Calculated properties

TaMo3C2N2 (space group P-6m2) | PET-OMAD-S (machine-learned potential) | c44: 222.2 GPa | Poisson's ratio ν_H in the Hill approximation: 0.235 | polycrystalline P-wave velocity: 7.627 km/s | transverse sound velocity v_t of the polycrystalline aggregate: 4.488 km/s | elastic-constant Debye temperature T_D: 682.0 K